Simulation summary

Formula, Space group, System, Functional, Result
PdRb2Te2, No. 71, -, DD-RSH-CAM with spin-orbit coupling, theoretical energy gap 1.30 eV
WZrBa2O6, No. 225, -, r²SCAN, ρ_calc 7.62 g/cm³; E_hull (compound itself excluded from the hull) 80 meV atom⁻¹; cohesive energy (E_coh) 6.56 eV atom⁻¹; D(E_F) 0.23 per eV per atom
RuSi64, No. 215, -, r²SCAN, formation energy 0.02 eV atom⁻¹
CaAcCu4, Immm, -, r²SCAN, cell volume per atom 21.1 Å3/atom
RhCdSn, F-43m, -, r²SCAN, ρ_calc 8.91 g/cm³; E_hull (compound itself excluded from the hull) 71 meV atom⁻¹; cohesive energy (E_coh) 3.53 eV atom⁻¹; D(E_F) 0.51 per eV per atom
Al8SrK7O15N, No. 2, -, r²SCAN, K_0 77 GPa
Al3GaO6, No. 7, -, r²SCAN, rigidity modulus 147 GPa; elastic modulus 369 GPa
RuMg5Cs6Br18, No. 162, -, r2SCAN+rVV10, formation energy -1.76 eV atom⁻¹
NiCo3, No. 221, -, r²SCAN, largest local moment 1.99 Bohr magnetons; μ_0M 1.71 T; unsigned degree of spin polarisation at E_F 67 %; energy by which FM order is favored over the best competing order 172 meV per magnetic atom
ScIn2TaO6, P312, -, r²SCAN, net magnetic moment μ 0.00 μB/atom
Ra3SnSi3Se, C2/m, "neutral Se vacancy, Se-rich", r2SCAN+rVV10, formation energy E_f 4.64 eV
AlZnHgCuTe4, No. 82, -, HSE06 with spin-orbit coupling, spin–orbit lowering of the HSE06 gap E_g 0.24 eV